Calculated properties

Compound, Symmetry, System, Theory, Remark, Energy of substitution [eV]
tetragonal As2 Cu1 In3 Te2, P-4m2, "Mn incorporated on the Cu sublattice, 1 in 4", PBEsol, doubtful, 0.59
Sc4Ga3Si, Pmm2, "Sb substituting for Si, 1 in 4", r2SCAN+SOC, doubtful: it includes the strain energy of another functional's geometry, -0.04
tetragonal As1 Bi1 Ca4 O1, I4mm, "N incorporated on the O sublattice, 1 in 5", SevenNet-0 (machine-learned potential), -, 3.97
tetragonal Ba2 Br1 F2 I1, P4mm, "Te incorporated on the Br sublattice, 1 in 4", HSE06, -, 2.98
tetragonal C1 La5 Se4, I4, "Te incorporated on the Se sublattice, 1 in 12", PET-MAD-S 1.6 (machine-learned potential), -, 1.05
1T-TiS2, P-3m1, "Lu incorporated on the Ti sublattice, 1 in 9", MACE-MPA-0+D3(BJ) (machine-learned potential), -, -0.47
tetragonal La2 N2 Zn1, I4/mmm, "C incorporated on the N sublattice, 1 in 10", SevenNet-l3i5 (machine-learned potential), -, 2.66
monoclinic La1 Se2, C2/m, "S incorporated on the Se sublattice (next to 4 La and 1 Se), 1 in 16", PBEsol, -, -0.32